First-principles data

crystal  case  functional  Ti-O Wiberg bond order (bond to the leaving group)  intrinsic atomic orbital charge on the central Ti [e]
the transition state in the aqueous cleavage of the Ti-O bond of Ti(OH)2F-OTi(OH)3 (a cluster model of TiO2) by water  3 further explicit waters, in pure water, hydrolysis; at this point: Ti-O breaks  ωB97M-V/SMD//B3LYP-D4  0.03  1.42